{"formula": "HfO2", "sg": "No. 29", "case": "defect pair of an O vacancy and Ti substituting for Hf (V_O–Ti_Hf)", "xc": "r²SCAN", "binding energy of the complex ((Ti_Hf–V_O)^2+ from Ti_Hf^0 + V_O^2+, energy released on pairing) [eV]": 0.64, "binding energy of the complex ((Ti_Hf–V_O)^1+ from Ti_Hf^1- + V_O^2+, energy released on pairing) [eV]": 1.14, "binding energy of the complex ((Ti_Hf–V_O)^1- from Ti_Hf^1- + V_O^0, energy released on pairing) [eV]": 0.29, "binding energy of the complex ((Ti_Hf–V_O)^2- from Ti_Hf^2- + V_O^0, energy released on pairing) [eV]": 0.32, "binding energy of the complex ((Ti_Hf–V_O)^4- from Ti_Hf^2- + V_O^2-, energy released on pairing) [eV]": -0.06}
{"formula": "monoclinic ZrO2", "sg": "P21/c", "case": "C on O's site next to Y on Zr's site", "xc": "HSE", "remark": "C_O–Y_Zr(+5) may not be converged; C_O(+6) may not be converged", "binding energy of the complex ((C_O–Y_Zr)^5+ from C_O^6+ + Y_Zr^1-, energy released on pairing) [eV]": 1.42}